RPBE run on Si diffusion along the Σ5 (001) twist grain boundary in bcc W (remark: the same calculation in r2SCAN missed its lab check) finished: energy of Si in the substitutional position above its ground-state configuration there = 0.00 eV, energy penalty for Si as an interstitial or interstitialcy relative to its most stable state there = 0.61 eV